DFT results

r2SCAN gives the NaAuSn (111) surface in Pnma, no. 62 a workfunction of 3.6 eV.